* a-InGaZnO (In:Ga:Zn = 3:1:1) with one O atom replaced by Cl, O site, original bond lengths 1.83 Å (Ga), 2.07 Å (In), 2.20 Å (In): HSE06 (relaxed in HSE06) (remark: a learned potential made the glass; not checked against measurements; one site in one model; includes a lasting rearrangement of the glass) Fermi level, counted upwards from the conduction band minimum, at which the ion takes two electrons and parts into a neutral O vacancy and a distant ion (charge +1) 0.85 eV
* surface-fluorinated monoclinic HfO2(001) bearing 7.6 bridging fluorine atoms per square nanometer, C atom (bonded to H, N and C; one of 2 alike) of intact adsorbed pyridine, θ = 0.95 nm⁻²: HSE06 ΔSCF on r2SCAN+rVV10 geometries (remark: not checked against measurements; one of several forms of this termination; the surface is metastable, as it has a lower form) C 1s CLS vs. C bound to H, N and another C in gas-phase C5H5N 0.43 eV
* aluminum nitride, silicon substitutional on nitrogen (Si_{N}), 1 × 10^20 defects per cm^3, each with charge +1 and 2 unpaired electrons, no phonon scattering by free carriers: PBEsol (partly with r2SCAN force constants) + T-matrix and Boltzmann transport (remark: the same calculation in r2SCAN missed its lab check on dopants that give free carriers; the defect's scattering is probably a little low; leaves out scattering by the defect's spin or reorientation; from a small supercell, whose images affect the defect strongly; sensitive to a small gap between the defect's levels) ⟨τph-def⁻¹⟩ at 2 THz 80 ns⁻¹, ⟨τph-def⁻¹⟩ at 3 THz 300 ns⁻¹, ⟨τph-def⁻¹⟩ at 4 THz 360 ns⁻¹, ⟨τph-def⁻¹⟩ at 6 THz 180 ns⁻¹, ⟨τph-def⁻¹⟩ at 8 THz 190 ns⁻¹, ⟨τph-def⁻¹⟩ at 12 THz 170 ns⁻¹
* ruthenium dioxide [P4_2/mnm], fluorine trapped by the oxygen vacancy: r2SCAN+rVV10 on rescaled r2SCAN geometries (remark: not checked against measurements; run without spin, though r2SCAN would give the crystal moments) log₁₀(N_vac/N_host) for a trapped F fraction of 0.5 at T = 100 °C -86.1, log₁₀(N_vac/N_host) for a trapped F fraction of 0.5 at T = 400 °C -47.5, log₁₀(N_vac/N_host) for a trapped F fraction of 0.5 at T = 800 °C -29.6
* perovskite SrZrO3 with 1 Na for Sr and 1 F for O in 8 formula units, lowest arrangement found, stress-free, space group Pm, pseudocubic axes a ≤ b ≤ c, single domain at 0 K and fixed strain: GGA-PBEsol (remark: not checked against measurements; the cell is polar, so this may be a frozen ferroelectric's response; its force constants are noisier than usual) P(1 MV/cm) − P(0) along a in the softer sense 3.19 μC/cm², ESD at 1 MV/cm along a (softer bias polarity) 1.60 J/cm³
* polar Pca2₁ Hf0.5Zr0.5O2 with cation-site fractions of 3.12% Y and 3.12% P, zero external stress, one special quasi-random Hf15Zr15YPO64 cell, domain-wall-free switching with interchange of the spacer and polar layers: r2SCAN meta-GGA (remark: not checked against measurements) reaction energy of polarization switching, E_final − E_initial, without dopant rearrangement 26.4 meV per formula unit, ferroelectric polarization Ps along c, half of the total reversal 2P_s 45.9 μC/cm²
* bare amorphous Al2O3 surface, ligand transfer O* + CF4 → O-CF3* + F*, which hands F to a top Al atom (originally bonded to 3 O), 1.11 nm² surface cell: HSE06-D3(BJ)//r2SCAN+rVV10 (remark: not checked against measurements; one patch of a glass that a learned potential made) energy barrier from the adsorbed state 1.78 eV, transition-state energy relative to the separated reactants 1.57 eV, reverse activation energy 3.90 eV, maximum energy climb along the reaction path, from any state to a later one 1.78 eV
* amorphous In-Ga-Zn oxide (In:Ga:Zn = 1:4:1), O atom (bonded to 1 In, 1 Ga and 1 Zn; 2.67 Å from the defect) at interstitial H (charge +1; as a hydroxyl; nearest metals Ga at 2.4 Å, Ga at 2.4 Å, Zn at 2.4 Å, Ga at 2.8 Å and Zn at 3.1 Å): HSE06 on r2SCAN geometries (remark: such values missed their lab check; a learned potential made the glass) C_Q (e²qQ/h) of ¹⁷O 5.27 MHz